1. CrMoRu6 (P-6m2, No. 187), uniaxial strain ∥ [11-20]: +3%: DFT-PBEsol near-Fermi-level density of states (DOS, window half-width ≈ 0.2 eV) 1.080 states/eV per atom, energy difference ΔE with respect to the unstrained lattice 15.51 meV per atom, uniaxial stress σ (positive in tension) 11.63 GPa
2. HfRh4In2Si (P4/mmm, No. 123), biaxially strained by +2% in the (001) plane, cell otherwise fixed: r2SCAN-L near-Fermi-level density of states (DOS, window half-width ≈ 0.2 eV) 0.544 states/eV per atom
3. Co5Ni3Pt2 (Amm2, No. 38), under +4.5% shear between [010] and [001]: HSEsol near-Fermi-level density of states (DOS, window half-width ≈ 0.2 eV) 0.293 states/eV per atom, spin polarization near the Fermi level -27.78 %, highest spin magnetic moment among all atomic sites 2.254 μ_B
4. Pd5ZnBi (P4/mmm, No. 123), biaxially strained by +2% in the (001) plane: AM05 (remark: doubtful) near-Fermi-level density of states (DOS, window half-width ≈ 0.2 eV) 0.630 states/eV per atom
5. CuPtNi2Al2 (Amm2, No. 38), uniaxial strain ∥ [001]: -0.8%: r2SCAN+rVV10 near-Fermi-level density of states (DOS, window half-width ≈ 0.2 eV) 0.404 states/eV per atom, energy difference ΔE with respect to the unstrained lattice 0.319 meV per atom, uniaxial stress σ (positive in tension) -1.098 GPa
6. MoCo5 (Cmmm, No. 65), biaxially strained by +3% in the (100) plane: DFT-r2SCAN near-Fermi-level density of states (DOS, window half-width ≈ 0.2 eV) 0.970 states/eV per atom, spin polarization near the Fermi level -30.87 %, highest spin magnetic moment among all atomic sites 1.718 μ_B, energy difference ΔE with respect to the unstrained lattice 10.86 meV per atom, direction-averaged in-plane stress σip (positive for tension) 4.089 GPa
7. MnPd8 (I4/mmm, No. 139): DFT-PBEsol (remark: doubtful: two programs disagree under PBEsol) near-Fermi-level density of states (DOS, window half-width ≈ 0.2 eV) 1.408 states/eV per atom, highest spin magnetic moment among all atomic sites 3.884 μ_B
8. Cu3AsS4 (P-43m, No. 215): DFT (LDA) near-Fermi-level density of states (DOS, window half-width ≈ 0.2 eV) 0.322 states/eV per atom
9. CdSnBi2 (Fm-3m, No. 225), pressure: 6 GPa: MS-PBEl near-Fermi-level density of states (DOS, window half-width ≈ 0.2 eV) 0.543 states/eV per atom, mean magnitude of the group velocity on the Fermi surface 9.396 10⁵ m/s
10. Zr3PbC (Cmcm, No. 63), biaxially strained by +1.6% in the (010) plane: DFT-r2SCAN near-Fermi-level density of states (DOS, window half-width ≈ 0.2 eV) 0.502 states/eV per atom, energy difference ΔE with respect to the unstrained lattice 5.662 meV per atom, direction-averaged in-plane stress σip (positive for tension) 2.884 GPa
11. ScRuZn5 (P4/mmm, No. 123): DFT-PBEsol near-Fermi-level density of states (DOS, window half-width ≈ 0.2 eV) 0.599 states/eV per atom
12. Z phase (NbCrN), biaxially strained by +1.6% in the (100) plane, cell otherwise fixed: revTPSS near-Fermi-level density of states (DOS, window half-width ≈ 0.2 eV) 0.380 states/eV per atom